- organosilicate glass (SiCOH) with CH3/Si = 2/3 (Si₂₇C₁₈O₄₅H₅₄ model), reaction Si-O + HF → Si-F + H-O of one molecule with one Si-O bond, at one 1.64 Å bond picked for a low product, with the attacked Si bonded to 3 O and 1 C, and the leaving O to 2 Si at an angle of 134° to the bond, before the molecule comes: r2SCAN+rVV10 (remark: the glass is a bond-switching model) Bader charge of the attacked Si 3.15 e, Bader charge of the leaving O -1.64 e